Computed values

2H-AlN, defect pair of yttrium incorporated on the aluminum sublattice and the nitrogen vacancy, charge 0, spin 1/2, about Cs symmetry, nucleus: Y with 4 N at 2.16 to 2.85 Å, part of the defect and with the most spin by HSE06 (remark: hardly checked against measurements for such a metal; the orbital term is left out, and may be large; the isotropic part lacks core polarization) => isotropic ⁸⁹Y hyperfine coupling a -6.24 MHz, axial ⁸⁹Y hyperfine coupling b (A∥ = a + 2b) -6.52 MHz
cubic Y2O3 (Ia-3), Al on Y's site, charge +1, spin 1/2, on the Y site with 6 O at a mean 2.28 Å, about C1 symmetry, nucleus: Y with 6 O at 2.21 to 2.35 Å, 2.32 Å from the atom with the most spin by HSE06 (remark: the isotropic part lacks core polarization) => isotropic ⁸⁹Y hyperfine coupling a 5.89 MHz, axial ⁸⁹Y hyperfine coupling b (A∥ = a + 2b) -0.13 MHz
ZrHfO$_{4}$ (Pc, no. 7), defect pair of carbon incorporated on the oxygen sublattice and yttrium incorporated on the zirconium sublattice, polar orthorhombic phase, Hf and Zr in alternate (001) planes, charge +2, spin 1/2, on the O site with 2 Hf and 2 Zr at a mean 2.19 Å, about C1 symmetry, nucleus: Y with 7 O at 2.11 to 2.82 Å, part of the defect, 3.3 Å from the atom with the most spin by PBEsol on HSE06 geometries (remark: the isotropic part lacks core polarization) => isotropic ⁸⁹Y hyperfine coupling a 0.35 MHz, axial ⁸⁹Y hyperfine coupling b (A∥ = a + 2b) -0.07 MHz
monoclinic HfO2 (P21/c), N on O's site next to Y on Hf's site, charge +3, spin 1/2, on the O site with 3 Hf at a mean 2.08 Å, about C1 symmetry, nucleus: Y with 6 O at 2.11 to 2.30 Å and 1 N at 2.95 Å, part of the defect, 2.95 Å from the atom with the most spin by DD-PBE0 on HSE06 geometries (remark: the isotropic part lacks core polarization) => isotropic ⁸⁹Y hyperfine coupling a 0.81 MHz, axial ⁸⁹Y hyperfine coupling b (A∥ = a + 2b) -0.13 MHz
sapphire (Al$_{2}$O$_{3}$), defect pair of yttrium incorporated on the aluminum sublattice and zirconium incorporated on the aluminum sublattice, charge -1, spin 1, about C1 symmetry, nucleus: Y with 6 O at 2.10 to 2.30 Å, part of the defect, 2.7 Å from the atom with the most spin by PBEsol on HSE06 geometries (remark: hardly checked against measurements for such a metal; the orbital term is left out, and may be large; the isotropic part lacks core polarization) => isotropic ⁸⁹Y hyperfine coupling a -9.44 MHz, axial ⁸⁹Y hyperfine coupling b (A∥ = a + 2b) -3.24 MHz
hexagonal La2O3 (P-3m1), Y on La's site next to interstitial H, charge 0, spin 1/2, about Cs symmetry, nucleus: Y with 7 O at 2.24 to 2.74 Å, part of the defect, 4.8 Å from the atom with the most spin by HSE06 (remark: this charge is never the stable one; the isotropic part lacks core polarization) => isotropic ⁸⁹Y hyperfine coupling a -3.35 MHz, axial ⁸⁹Y hyperfine coupling b (A∥ = a + 2b) -0.41 MHz
zircon-type HfSiO$_{4}$, defect pair of phosphorus incorporated on the silicon sublattice and yttrium incorporated on the hafnium sublattice, charge +1, spin 1/2, about Cs symmetry, nucleus: Y with 8 O at 2.19 to 2.48 Å, part of the defect, 2.48 Å from the atom with the most spin by HSE06 (remark: the isotropic part lacks core polarization) => isotropic ⁸⁹Y hyperfine coupling a 2.53 MHz, axial ⁸⁹Y hyperfine coupling b (A∥ = a + 2b) 0.04 MHz